Task: estimate the r2SCAN result for interstitial N in GdScO2 in R-3m (remark: may include the filling of a band).
Answer: binding energy of one added N atom 2.44 eV

Q: What does r2SCAN give for cubic AuZnAl in F-43m, no. 216?
A: The density is 8.85 g/cm³, the energy above competing phases is 36 meV/atom, the cohesive energy is 3.14 eV/atom and the states at Fermi level is 0.33 per eV per atom.

Q: What does r2SCAN give for hexagonal Mn₁₀Si₃Sb₃ in P-62m, no. 189?
A: The density is 6.92 g/cm³, the energy above competing phases is 231 meV/atom, the cohesive energy is 3.43 eV/atom and the states at Fermi level is 0.44 per eV per atom.

Q: What does r2SCAN+rVV10 give for a neutral molybdenum vacancy (V(Mo)) in triclinic Li₂Mo₃S₄ in P1, no. 1 (Mo-rich limit)?
A: The formation energy is 2.49 eV.

Task: estimate the r2SCAN+rVV10 result for monoclinic Bi₆TiO₈(PO₄)₂ in C2, no. 5.
Answer: magnetic moment 0.00 μB per atom

Task: estimate the r2SCAN result for cubic LiTl(110) in Pm-3m, no. 221.
Answer: surface energy 0.46 J/m²

Q: What does r2SCAN+U+rVV10 give for rhombohedral MnGe₂Te₄ in R-3m, no. 166?
A: The volume is 27.3 Å³ per atom.

Task: estimate the r2SCAN result for orthorhombic Y₂Al₃Si₄ in Cmce, no. 64.
Answer: volume 18.2 Å³ per atom

Q: What does r2SCAN give for tetragonal Ti₅Se₄ in I4/m, no. 87?
A: The density is 5.55 g/cm³, the energy above competing phases is -16 meV/atom, the cohesive energy is 4.90 eV/atom and the states at Fermi level is 0.48 per eV per atom.

Task: estimate the r2SCAN result for triclinic Lu₁₂CoTa₃O₂₈ in P1, no. 1.
Answer: shear modulus 89 GPa and Young's modulus 225 GPa

Task: estimate the r2SCAN result for rhombohedral lead niobate in R3m, no. 160.
Answer: density 6.55 g/cm³, energy above competing phases 7 meV/atom and cohesive energy 6.24 eV/atom
Measurements on it find a density of 6.48 g/cm³ (changbaiite).

Q: What does r2SCAN, against HSE06's band edges give for lithium substituting for zinc (Li(Zn)) in zinc orthosilicate-II?
A: The defect's acceptor level, above the valence-band top is 1.37 eV and the defect's deepest level, from the nearer band edge is 1.37 eV.

Q: What does r2SCAN give for orthorhombic Y₂AuS(010) in Cmcm, no. 63?
A: The surface energy is 0.75 J/m².

Q: What does r2SCAN give for orthorhombic HfMoAl(001) in Amm2, no. 38?
A: The surface energy is 2.26 J/m².

Q: What does HSE06 give for HfO2 in Pca21 (remark: with a line 96% as strong at 382 cm⁻¹)?
A: The strongest infrared line in HSE06 is 397 cm⁻¹.

Task: estimate the r2SCAN result for cubic Ca₃Rh₄Sn₄ in I-43m, no. 217.
Answer: magnetic moment 0.00 μB per atom

Q: What does r2SCAN give for monoclinic Y₃Au₄Al₇(100) in C2/m, no. 12?
A: The surface energy is 1.31 J/m².

Q: What does r2SCAN+rVV10 give for rhombohedral Sb₂Se₂S(01-18) in R3m, no. 160?
A: The surface energy is 0.28 J/m².

Task: estimate the PBEsol result for monoclinic Ba₇PbW₁₆O₄₈ in C2/m, no. 12.
Answer: magnetic moment 0.00 μB per atom

Q: What does LDA give for rhombohedral BaYMg₁₇ in R3m, no. 160?
A: The density is 2.35 g/cm³, the energy above competing phases is 19 meV/atom and the states at Fermi level is 0.50 per eV per atom.

Q: What does r2SCAN give for tetragonal Hf₂NbTl in P4/mmm, no. 123?
A: The density is 12.87 g/cm³, the energy above competing phases is -23 meV/atom, the cohesive energy is 5.36 eV/atom and the states at Fermi level is 0.80 per eV per atom.

Task: estimate the r2SCAN result for Ag2Cd3 in C2/m.
Answer: volume 19.1 Å³ per atom

Q: What does r2SCAN give for orthorhombic perovskite lanthanum gallium oxide?
A: The formation energy is -2.96 eV per atom.

Task: estimate the r2SCAN (on a learned potential's structures, which DFT didn't relax again where its forces were small, with any size correction from that potential's own relaxations) result for tetragonal bismuth(III) oxychloride (ion: Cl, by: vacancy, directions: 1).
Answer: migration barrier for Cl by vacancies along the easiest path 0.74 eV